Computed values

Formula, System, Functional, Remark, ω_harm (intensity-weighted mean) [cm⁻¹]
otherwise pristine 2×1-reconstructed silicon (001) surface, "band of the bend of GeH bonded to three Si (2 modes per cell) at the reacting site before the step Cl* + H* → HCl(g) (at neighbouring atoms of two dimers in one row (Si-Cl and Ge-H)), 2.4 nm² cell", rev-vdW-DF2, -, 538
(101) surface of α-cristobalite SiO2 with 4.9 Q³ silanols/nm², "band of the antisymmetric C-H stretch of CH3 bonded to Si (4 modes per cell) at the reacting site after the step O-H* + SiMe3Cl → O-SiMe2Cl* + CH4, 1.6 nm² cell", rev-vdW-DF2, such values missed their lab check in r2SCAN+rVV10; the product may have lower forms, 3023